Computed values

At the PBE level, a neutral vacancy on the Nb sublattice in tetragonal NbTaHfC₃ (space group #107) (cell size N_atoms = 30) shows a density of states within about 0.4 eV of the Fermi level of 0.254 states/eV per atom.

At the PBE0@PBE level, monoclinic Ga₄InAlN₆ (space group #8) shows a calculated band gap of 3.34 eV.